Calculated properties

monoclinic TaSnSSe3 (space group Pm), two-dimensional crystal, 1 layer thick | rVV10 | formation energy per atom: -0.49 eV/atom
orthorhombic ordered BaLaSb0.5As0.5 (space group Cmcm) | DFT-PBEsol (remark: doubtful: it relaxed to a cell whose proportions differ from the given one's by over 8%) | formation energy per atom: -0.92 eV/atom